- Hf₃AuN in Pm-3m, no. 221: r2SCAN+rVV10 average volume per atom 16.7 Å³/atom